Computed values

With r2SCAN, we obtain for the neutral O vacancy in trigonal Sr₅Nb₄O₁₅ (No. 165) a vacancy-induced change in total magnetic moment of 0.17 μB.

Calculations on the neutral Te vacancy in monoclinic CsAg₃Te₂ (No. 12) with r2SCAN+rVV10 yield a vacancy-induced change in total magnetic moment of 0.00 μB.

Calculations on the neutral O vacancy in cubic silver molybdate (Ag₂MoO₄) (No. 227) with HSE06 yield a vacancy-induced change in total magnetic moment of 0.00 μB.

With r2SCAN, we obtain for the neutral N vacancy in rhombohedral ZrTi₂N₂ (No. 166) a vacancy-induced change in total magnetic moment of 0.00 μB.

With r2SCAN, we obtain for the neutral O vacancy in rhombohedral SrGe(BO₃)₂ (No. 148) a vacancy-induced change in total magnetic moment of 0.00 μB.

With r2SCAN+rVV10, we obtain for the neutral Cd vacancy in tetragonal MgCdZn₂Se₄ (No. 121) a vacancy-induced change in total magnetic moment of 0.00 μB.

Calculations on the neutral Ti vacancy in L12 TiIr₃ (No. 221) with r2SCAN yield a vacancy-induced change in total magnetic moment of 0.00 μB.

With r2SCAN, we obtain for the neutral O vacancy in hexagonal Ba₄Nb₂O₉ (No. 176) a vacancy-induced change in total magnetic moment of 0.00 μB.

With r2SCAN+rVV10, we obtain for the neutral Ag vacancy in monoclinic Ag₂MgSiSe₄ (No. 7) a vacancy-induced change in total magnetic moment of 0.00 μB.

With r2SCAN+rVV10, we obtain for the neutral Mg vacancy in rhombohedral Cs₄MgBr₆ (No. 167) a vacancy-induced change in total magnetic moment of 2 μB.

Calculations on the neutral Ag vacancy in sylvanite AgAuTe₄ with r2SCAN+rVV10 yield a vacancy-induced change in total magnetic moment of 0.00 μB.

Calculations on the neutral Sn vacancy in rhombohedral TiSnS₂ (No. 166) with r2SCAN yield a vacancy-induced change in total magnetic moment of 0.00 μB.

With r2SCAN, we obtain for a neutral Nb vacancy in Hg2Nb2O7 (Fd-3m) a vacancy-induced change in total magnetic moment of 1 μB.

With r2SCAN, we obtain for the neutral In vacancy in triclinic In₅SnSb₃Te (No. 1) a vacancy-induced change in total magnetic moment of 0.00 μB.

With r2SCAN+U, we obtain for the neutral Ni vacancy in triclinic ZnNi₃B₄O₁₀ (No. 1) a vacancy-induced change in total magnetic moment of 2.34 μB.

Calculations on a neutral N vacancy in La2InN (Cmcm) with r2SCAN yield a vacancy-induced change in total magnetic moment of 0.00 μB.

With r2SCAN, we obtain for the neutral Zn vacancy in hexagonal Ca₂CuZn₂P₃ (No. 194) a vacancy-induced change in total magnetic moment of 0.00 μB.

Calculations on a neutral O vacancy in CoAl2O4 (Fd-3m) with r2SCAN+U yield a vacancy-induced change in total magnetic moment of 0.00 μB.

With r2SCAN, we obtain for the neutral Ta vacancy in β-tantalum oxynitride a vacancy-induced change in total magnetic moment of 1 μB.

Calculations on the neutral Zn vacancy in tetragonal ordered AuCd₀.₅Zn₀.₅ (No. 123) with r2SCAN yield a vacancy-induced change in total magnetic moment of 0.00 μB.

With r2SCAN, we obtain for the neutral O vacancy in α-gallium oxide a vacancy-induced change in total magnetic moment of 0.00 μB.

Calculations on the neutral O vacancy in thortveitite (scandium disilicate) with HSE06 yield a vacancy-induced change in total magnetic moment of 0.00 μB.

Calculations on a neutral S vacancy in Pd6Ag2S (Fm-3m) with r2SCAN yield a vacancy-induced change in total magnetic moment of 0.00 μB.

Calculations on the neutral Mn vacancy in rhombohedral MgMnO₃ (No. 148) with r2SCAN+U yield a vacancy-induced change in total magnetic moment of -7 μB.